DFT results

We ran rev-vdW-DF2 on the Langmuir–Hinshelwood reaction of Ta(CH3O)5* with H* yielding Ta(CH3O)4* and CH3OH* on N-terminated epsilon-TaN(10-11) (remark: this method puts whole depositions too far uphill) and found that its reaction energy with each species adsorbed separately is 0.46 eV.
We ran ωB97M-V//r²SCAN+rVV10 on the ligand transfer Cl* + Zn(CH3)2 → CH3* + ZnCl(CH3), which hands CH3 to a top Cu atom (originally bonded to 3 Cl) on (110) facet of CuCl (1.60 nm² surface cell) (remark: not checked against measurements; the product has a lower form; the whole slab distorted, so it may not be the real surface) and found that its ΔE_rxn (separated reactants → separated products) is 1.22 eV and its E_des of the gaseous product is 1.36 eV.
We ran r²SCAN+rVV10//rev-vdW-DF2 on the reaction Ru(C2H5)Cp(CO)2* → Ru(C2H5)(CO)2* + (Cp)* on Ru(10-11) (remark: this method puts whole depositions too far uphill) and found that its reaction energy with each species adsorbed separately is -1.71 eV.
When the reaction O-TiCl3* + H2O → O-TiCl2(OH)* + HCl (co-reactant's ligand exchange; following O-H* + TiCl4 → O-TiCl3* + HCl; the grafted Ti is bonded to one O and one OH of the surface) on hydroxylated TiO2 (anatase) (001), 4.7 terminal OH/nm^2 (1.28 nm² surface cell) is calculated with HSE06-D3(BJ)//r²SCAN+rVV10 (remark: not checked against measurements), the reaction energy at the most stable site found, from separated reactants to separated products is -0.33 eV.